Computed values

tetragonal palladium silver antimonide Pd₉Ag₂Sb (space group P4/mmm) was studied in DFT-r2SCAN, where its lightness in the CIE L*a*b* color space equals 83, its a* value equals 1, its b* equals 2 and its chroma in the CIE L*a*b* colour space equals 3. cubic intermetallic Ir₄SnBi₁₂ (space group Im-3) was studied in r2SCAN+rVV10, where its lightness in the CIE L*a*b* color space equals 81, its a* value equals 1, its b* equals -2 and its chroma in the CIE L*a*b* colour space equals 2. Within DFT-r2SCAN, rhombohedral Gd2Fe17 (space group R-3m) is found to have a lightness in the CIE L*a*b* color space of 78, an a* value of 1, a b* of 1 and a chroma in the CIE L*a*b* colour space of 1. rhombohedral actinium rhodium chloride Ac₂RhCl (space group R-3m) was studied in r2SCAN+rVV10, where its lightness in the CIE L*a*b* color space equals 62, its a* value equals 3, its b* equals -3 and its chroma in the CIE L*a*b* colour space equals 4. Within DFT-r2SCAN, tetragonal intermetallic SrCa₂ (space group P4/nmm) is found to have a lightness in the CIE L*a*b* color space of 89, an a* value of -5, a b* of 8 and a chroma in the CIE L*a*b* colour space of 9. La2Co2Te (space group P63/mmc) was studied in DFT-r2SCAN, where its lightness in the CIE L*a*b* color space equals 72, its a* value equals 1, its b* equals 1 and its chroma in the CIE L*a*b* colour space equals 1. Within DFT-r2SCAN, tetragonal intermetallic ScV₂Ru₃ (space group P4/mmm) is found to have a lightness in the CIE L*a*b* color space of 85, an a* value of -3, a b* of 1 and a chroma in the CIE L*a*b* colour space of 3. cubic intermetallic ZrNiRhZn (space group F-43m) was studied in DFT-r2SCAN, where its lightness in the CIE L*a*b* color space equals 74, its a* value equals -5, its b* equals -3 and its chroma in the CIE L*a*b* colour space equals 6.